DFT results

crystal & space group & system & theory & remark & result \\
\hline
rhombohedral Ni₃AgAu₂In₆ & No. 148 & +4.5% equibiaxial strain in (0001), other strain components zero & r2SCAN meta-GGA & - & density of states within about 0.4 eV of the Fermi level 0.473 states/eV per atom; energy relative to the unstrained cell 43.25 meV/atom; mean in-plane stress, positive in tension 6.864 GPa \\
tetragonal Ca₂NiIn & No. 123 & - & DFT-LDA & - & density of states within about 0.4 eV of the Fermi level 0.672 states/eV per atom \\
ZrAuAl & Cmcm & - & DFT (PBEsol) & - & density of states within about 0.4 eV of the Fermi level 0.704 states/eV per atom; highest zone-centre vibration of the computed cell 329.8 cm⁻¹ \\
MgCd2Ir2Ag & I4mm & - & r2SCAN-L & - & density of states within about 0.4 eV of the Fermi level 0.474 states/eV per atom; energy of mixing from Mg3Ir2Ag and Cd3Ir2Ag in the P4/mmm structure 1.382 meV/atom \\
CuGe2Sb3 & Cm & - & r2SCAN+SOC & - & density of states within about 0.4 eV of the Fermi level 0.163 states/eV per atom \\
TiRhCu2Al8 & P422 & - & optB88-vdW & - & density of states within about 0.4 eV of the Fermi level 0.498 states/eV per atom \\
monoclinic Ca₂ScWO₆ & No. 12 & - & HSE06 hybrid DFT & - & density of states within about 0.4 eV of the Fermi level 0.258 states/eV per atom \\
hexagonal WPtMo₂S₈ & No. 187 & - & BEEF-vdW & - & density of states within about 0.4 eV of the Fermi level 0.235 states/eV per atom \\
Ti4SnS5Se5 & P3m1 & - & DFT-LDA & - & density of states within about 0.4 eV of the Fermi level 0.341 states/eV per atom \\
hexagonal CdB₂ & No. 191 & - & DFT (PBEsol) & - & density of states within about 0.4 eV of the Fermi level 0.229 states/eV per atom \\
CrB2 & P63/mmc & - & AM05 & - & density of states within about 0.4 eV of the Fermi level 0.394 states/eV per atom \\
BaCa3Zn2 & P4mm & - & HISS & - & density of states within about 0.4 eV of the Fermi level 0.721 states/eV per atom \\
tetragonal Hf₃Nb₅Ru₄ & No. 139 & - & HISS & - & density of states within about 0.4 eV of the Fermi level 0.361 states/eV per atom; energy of mixing from Hf2Ru and Nb2Ru in the P4/mmm structure 43.74 meV/atom \\
tetragonal Ca₁₀CuAg & No. 139 & +2.4% equibiaxial strain in (110), other strain components zero & r2SCAN+rVV10 & - & density of states within about 0.4 eV of the Fermi level 0.981 states/eV per atom; energy relative to the unstrained cell 6.880 meV/atom; mean in-plane stress, positive in tension 1.205 GPa \\
orthorhombic Pb₃HgSn₂Te₆ & No. 38 & - & DFT-LDA & - & density of states within about 0.4 eV of the Fermi level 0.308 states/eV per atom \\
hexagonal Nb₂Se₃Te & No. 187 & - & PBEsol+SOC & - & density of states within about 0.4 eV of the Fermi level 0.807 states/eV per atom \\
trigonal Ga₂Al₄N₅P & No. 156 & under biaxial strain of +2.25% in the (112̄0) plane & DFT (PBEsol) & - & density of states within about 0.4 eV of the Fermi level 0.085 states/eV per atom; energy relative to the unstrained cell 11.93 meV/atom; mean in-plane stress, positive in tension 6.826 GPa \\
hexagonal La₂Ag₆AlGa₃ & No. 187 & using the Sr₂Ag₆AlGa₃ cell parameters & r2SCAN meta-GGA & - & density of states within about 0.4 eV of the Fermi level 0.551 states/eV per atom \\
trigonal Pb₄Cu₂SeTe₅ & No. 156 & - & DFT (PBEsol) & - & density of states within about 0.4 eV of the Fermi level 0.428 states/eV per atom \\
orthorhombic MgCu₂O₃ & No. 59 & - & HSE03 & doubtful: a missing or small moment may come from starting with too little spin, or none & density of states within about 0.4 eV of the Fermi level 0.255 states/eV per atom \\
tetragonal La₃AuGa₂ & No. 123 & - & SOGGA & - & density of states within about 0.4 eV of the Fermi level 0.781 states/eV per atom \\
tetragonal MnAu₃S₄ & No. 121 & - & TM & - & density of states within about 0.4 eV of the Fermi level 0.516 states/eV per atom; spin polarisation near the Fermi level 43.88 %; largest spin moment on one atom 2.645 μB \\
TiOs & R-3m & - & DFT (PBEsol) & - & density of states within about 0.4 eV of the Fermi level 0.215 states/eV per atom; shear modulus (Hill average) 142.7 GPa; Young's modulus (Hill average) 364.1 GPa; elastic constant C11 454.3 GPa; elastic constant C12 172.8 GPa; elastic constant C13 184.8 GPa \\
Mo2RuIr5Al4 & I4/mmm & +0.8% uniaxial strain along [100] & DFT-LDA & - & density of states within about 0.4 eV of the Fermi level 0.328 states/eV per atom \\
cubic WAl & No. 227 & - & HSE06 hybrid DFT & - & density of states within about 0.4 eV of the Fermi level 0.219 states/eV per atom \\
AlB2-type MnB2 & P6/mmm & +2.25% shear strain between [0001] and [11-20] & DFT (PBEsol) & - & density of states within about 0.4 eV of the Fermi level 0.272 states/eV per atom; highest zone-centre vibration of the computed cell 902.3 cm⁻¹; energy relative to the unstrained cell 1.801 meV/atom; shear stress 3.460 GPa \\
NbSnS4 & C2/m & - & HSE06+D3(BJ) & - & density of states within about 0.4 eV of the Fermi level 0.290 states/eV per atom \\
monoclinic Hf₃MoSSe₅Te₂ & No. 6 & - & r2SCAN+rVV10 & - & density of states within about 0.4 eV of the Fermi level 0.394 states/eV per atom; energy of mixing from Mo4SSe5Te2 and Hf4SSe5Te2 in the Pm structure 34.99 meV/atom \\
CuV2O4 & Fd-3m & - & PBEsol+SOC & not the ground state & density of states within about 0.4 eV of the Fermi level 0.787 states/eV per atom; largest spin moment on one atom 1.366 μB; largest orbital moment on one atom, in size 0.030 μB \\
monoclinic BaSrBi₁₀ & No. 12 & - & HSE06 hybrid DFT & - & density of states within about 0.4 eV of the Fermi level 0.442 states/eV per atom \\
trigonal Nb₅TiCN₅ & No. 156 & - & DFT (PBEsol) & - & density of states within about 0.4 eV of the Fermi level 0.419 states/eV per atom; shear modulus (Hill average) 197.1 GPa; Young's modulus (Hill average) 489.6 GPa; elastic constant C11 569.0 GPa; elastic constant C12 200.7 GPa; elastic constant C13 130.1 GPa \\
trigonal Ta₄Se₃S₅ & No. 156 & - & optB88-vdW & - & density of states within about 0.4 eV of the Fermi level 0.493 states/eV per atom \\